Simulation summary

| crystal | system | method | remark | gallium-69 hyperfine parameter along the principal axis of weakest coupling [MHz] | ⁶⁹Ga A-tensor eigenvalue of intermediate magnitude [MHz] | ⁶⁹Ga A-tensor eigenvalue of largest magnitude [MHz] |
|---|---|---|---|---|---|---|
| α-GaN | vacancy on the Ga sublattice adjacent to In at the Ga position, charge -2, spin 1/2, about Cs symmetry, nucleus: Ga with 4 N at 1.90 to 1.97 Å, 1.9 Å from the atom with the most spin, mean of 2 alike | HSE06 | the isotropic part lacks core polarization | -91.9 | -94.4 | -95.3 |